At the DFT-PBEsol level, Mn4Ir3PtSn4 (space group P-43m) (remark: not the ground state) shows an energy of mixing from MnPtSn and MnIrSn in the F-43m structure of 0.740 meV/atom, a Poisson's ratio (Hill average) of 0.389, a longitudinal speed of sound in a polycrystal of 3.976 km/s, a transverse speed of sound in a polycrystal of 1.694 km/s and an elastic Debye temperature of 214.8 K.